## surface reaction H2O* + O* → 2 OH* on an Ir(211) slab precovered with 9.1 O adatoms per nm², 1.09 nm² cell
r2SCAN+rVV10//rev-vdW-DF2 results
remark: not checked against measurements; the layer rearranges into a higher form than its reference, and a lower one may exist; the layer has a lower arrangement that the search missed; the search may have missed a lower arrangement of the layer
reaction energy (each species adsorbed separately): -0.01 eV

## scission of surface-bound CH3C into surface-bound CH3 and a carbon adatom on the Al termination of Ni2Al3(10-11)
RPBE//rev-vdW-DF2 results
remark: not checked against measurements
reaction energy (each species adsorbed separately): -0.04 eV

## SiH4* dissociation to SiH3* and H* on the Ni/Si-terminated NiSi(111) surface at a preadsorbed CO coverage of 8.6 nm⁻², 1.16 nm² cell
rev-vdW-DF2 results
remark: not checked against measurements; the surface itself rearranges; the layer rearranges into a higher form than its reference, and a lower one may exist
reaction energy (each species adsorbed separately): -0.52 eV

## amorphous hydrogenated silicon carbide (a-SiC:H) containing 42 at.% hydrogen (Si40C44H60 model), reaction Si-C + HBr → Si-Br + H-C of one molecule with one Si-C bond, lowest found in a search over such bonds
PBE0-D3(BJ) on r2SCAN+rVV10 geometries results
remark: the same calculation in r2SCAN+rVV10 missed its lab check on reaction energies; the glass is a bond-switching model
reaction energy (from the free gas and the empty glass, negative if favourable): -1.64 eV

## the reaction H2* → 2 H* on Co/Si-terminated CoSi(100) precovered with 8.5 Cl per nm², 1.17 nm² cell
RPBE//rev-vdW-DF2 results
remark: not checked against measurements; the surface itself rearranges
reaction energy (each species adsorbed separately): -0.14 eV

## amorphous SiO2 surface with an OH density of 4.1 nm⁻², reaction O-H* + O-NbCl4* → (O)2NbCl3* + HCl (later ligand exchange; following O-H* + NbCl5 → O-NbCl4* + HCl; the grafted Nb is bonded to one O and one OH of the surface), 1.45 nm² cell
r2SCAN+rVV10 results
remark: not checked against measurements; one patch of a glass that a learned potential made
reaction energy (to the separated products): 0.89 eV
reaction energy (to the separated products, at the best site found): 0.72 eV
reaction energy (to the adsorbed products, before desorption): 0.45 eV
desorption energy of the gaseous product: 0.44 eV

## decomposition of Si3H8* to SiH3SiHSiH3* + H* over silicon-terminated tetragonal MoSi2(112) with preadsorbed iodine (5.6 atoms/nm²), 1.24 nm² cell
optB88-vdW//rev-vdW-DF2 results
remark: not checked against measurements; the surface itself rearranges; the layer rearranges into a higher form than its reference, and a lower one may exist; the search may have missed a lower arrangement of the layer
reaction energy (each species adsorbed separately): 0.14 eV

## fragmentation of the Si(CH3)3(OC(CH3)(CHC(CH3)(O))) adsorbate into surface-bound Si(CH3)2(OC(CH3)(CHC(CH3)(O))) and CH3 species on the nickel (111) surface
optB88-vdW//rev-vdW-DF2 results
remark: not checked against measurements
reaction energy (each species adsorbed separately): -0.14 eV

## the reaction CH2N* → CH2* + N* on Al/Cu-terminated θ-CuAl2(101)
r2SCAN+rVV10//rev-vdW-DF2 results
remark: not checked against measurements; the surface itself rearranges
reaction energy (each species adsorbed separately): -0.44 eV

## the reaction Al(dmap)(CH3)2* → Al(CH3)2* + dmap* on Al/Cu-terminated η2-CuAl(001) (axes b < c < a), dmap: 1-dimethylamino-2-propoxide
RPBE//rev-vdW-DF2 results
remark: this method puts whole depositions too far uphill
reaction energy (each species adsorbed separately): 0.14 eV

## H-covered Ge(001)-2×1, reaction H* + H* → H2(g) (recombinative desorption) at neighbouring atoms of two dimers in one row (Ge-H and Si-H), 2.56 nm² cell
rev-vdW-DF2//r2SCAN+rVV10 results
remark: not checked against measurements
reaction energy (to the separated products): 1.78 eV
reaction energy (to the adsorbed products, before desorption): 1.71 eV
desorption energy of the gaseous product: 0.08 eV

## HCOOH(ads) → CHOH(ads) + O(ads) on Ru(0001) at a PF3 precoverage of 2.9 nm⁻², 1.02 nm² cell
optB88-vdW//rev-vdW-DF2 results
remark: not checked against measurements; an adsorbed state may be short-lived
reaction energy (each species adsorbed separately): -0.41 eV